DFT results

Formula, Symmetry, Case, Functional, Remark, Result
BiTa7O19, P-6c2, "W on Ta's site, site 2c at 1/3 2/3 0", DD-RSH-CAM, -, (0/1+) level relative to the valence band maximum 3.59 eV; donor ionization energy (0/1+) 1.65 eV; acceptor ionization energy (1-/0) 4.02 eV; (1-/0) level's depth below the conduction band minimum 1.22 eV; (2-/1-) level relative to the valence band maximum 4.52 eV; (2-/1-) level's depth below the conduction band minimum 0.72 eV
BaSi₄O₉, P-6c2, "Si-site P, site 6k at 0.45 0.03 0.25", HSE06, -, (1-/1+) level relative to the valence band maximum 4.83 eV; (1-/1+) level's depth below the conduction band minimum 1.35 eV
Li₃SmSb₂, P-3m1, "Li-site Mg, site 2d at 1/3 2/3 0.15", HSE06, 4f levels left out, (0/1+) level relative to the valence band maximum 0.07 eV; donor ionization energy (0/1+) 0.00 eV
M-YTaO₄, C2/c, Y-site Mg, DD-RSH-CAM, -, (2+/3+) level relative to the valence band maximum 1.77 eV; (2+/3+) level's depth below the conduction band minimum 5.21 eV; (1-/2+) level relative to the valence band maximum 1.81 eV; (1-/2+) level's depth below the conduction band minimum 5.17 eV
ordered MoSe₁.₅S₀.₅, P3m1, S-site vacancy, DD-RSH-CAM, -, acceptor ionization energy (1-/0) 0.72 eV; (1-/0) level's depth below the conduction band minimum 0.51 eV
skippenite (Bi₂TeSe₂), R-3m, Se-site vacancy, HSE06, -, (0/2+) level relative to the valence band maximum 0.96 eV; (0/2+) level's depth below the conduction band minimum 0.24 eV
beta-Si₃N₄, -, Si-site Al paired with an O interstitial defect, PBE0, -, (0/1+) level relative to the valence band maximum 0.43 eV; acceptor ionization energy (1-/0) 1.08 eV
ZnGa₃ON₃, P1, "Ga-site vacancy, site 1a at 0.5 0.0 0.51", HSE06, further charges may be stable, (1+/3+) level relative to the valence band maximum 0.95 eV; (1+/3+) level's depth below the conduction band minimum 1.66 eV; (1-/1+) level relative to the valence band maximum 1.54 eV; (1-/1+) level's depth below the conduction band minimum 1.07 eV; (2-/1-) level relative to the valence band maximum 2.03 eV; (2-/1-) level's depth below the conduction band minimum 0.58 eV